Simulation summary

Crystal; Space group; System; Theory; Remark; Result
monoclinic HfO2; P2_1/c; Rh atom occupying a Hf lattice site, charge -2, spin 1/2, about C1 symmetry, nucleus: O with 3 Hf at 2.08 to 2.14 Å, 2.54 Å from the atom with the most spin; r²SCAN on HSE06 geometries; the sign means little, as η is near 1; quadrupole coupling eQVzz/h of ¹⁷O -0.68 MHz
Pbcn-phase HfO2 with Al and Ta substituting 6.25% and 6.25% of the cations, respectively; -; epitaxially strained to the (001) plane of the polar phase at -2% biaxial strain, in its own lowest-energy orientation, single Hf28Al2Ta2O64 SQS; r²SCAN+rVV10; not checked against measurements; "shortest edge of the pseudocubic cell 4.880 Å; middle edge of the pseudocubic cell 5.129 Å; longest edge of the pseudocubic cell 5.671 Å"
the reaction PH2* → PH* + H* on Al/Cu-terminated η2-CuAl(001) (axes b < c < a); -; -; r²SCAN+rVV10//rev-vdW-DF2; not checked against measurements; reaction energy (each species adsorbed separately) 0.00 eV
the aqueous cleavage of the Si-O bond of SiF3-OHf(OH)3 (a cluster model of a silicate of Hf) by F⁻; -; 3 further explicit waters, etchant at 1 mol/L, associative path; PBE0-D3(BJ)/SMD//B3LYP-D4; "this method missed its lab check; the change with temperature is unreliable; the metal has fewer neighbors than in many solids, so may react far more easily than its film; the metal may hold too few waters; forms with a further bridge, which can be much lower, were left out"; log10 of the Eyring rate per bond in s⁻¹ (80 °C, 1 mol/L of etchant) 6.8
originally bare monoclinic ZrO2(-111) on which O has been replaced by 2 Br at 6.8 per nm²; -; recoil ejection of ZrBr3 from the surface, outward-normal kick to ZrBr3 (3× Zr-Br surface bonds, Zr at −2.12 Å relative to the highest atom), 1.33 nm² cell area, 0 K, one trajectory, 2.348 eV recoil, fragment comprising the kicked atoms and ligands that remained bound to them, less any that dissociated; r²SCAN molecular dynamics; may be off, as the trajectory didn't conserve energy well; "kinetic energy of the departing fragment along the normal (at 545.03 fs) 0.26 eV; kinetic energy of the departing fragment along the normal (at 701.02 fs) 0.15 eV"
transfer of one hydrogen atom from AlH(CH3)2* to the surface, leaving Al(CH3)2*, on Al/Ir-terminated IrAl(110) at an initial coverage of 3.9 Al* per nm²; -; 1.02 nm² surface supercell; harmonic transition-state theory on r²SCAN+rVV10//rev-vdW-DF2; "the same calculation in rev-vdW-DF2 missed its lab check on clean surfaces' barriers; no saddle was found on the path"; "log10 of the backward rate constant in s⁻¹ (300 °C, per site at unit coverages) 2.3; log10 of the reaction probability per collision from the gas (300 °C) 0.0"
Cl on O's site in amorphous In-Ga-Zn oxide (In:Ga:Zn = 4:2:3); -; at an O site originally bonded to In at 2.05 Å, In at 2.10 Å, In at 2.11 Å; DD-PBE0; "a learned potential made the glass; not checked against measurements; one site in one model; includes a lasting rearrangement of the glass"; Fermi level, counted upwards from the conduction band minimum, at which the ion takes two electrons and parts into a neutral O vacancy and a distant ion (charge +1) 0.27 eV
Ti_Co at the Si-terminated CoSi2(111)/Si-terminated 3C-SiC(111) coincidence interface; -; substituting for Co 0.8 Å from the interface plane, one solute atom per 1.10 nm², matched at 9:13 surface cells, rotated by 13.9°, SiC strained by 1.5% and 1.5%; r2SCAN; "not checked against measurements; an idealized interface, with no sites tried inside the SiC; may depend strongly on the coverage; the solute relaxes over 1 Å off that site"; segregation energy from its most stable form, off the lattice sites beside an empty Co site, in bulk CoSi2 (negative if bound) -0.55 eV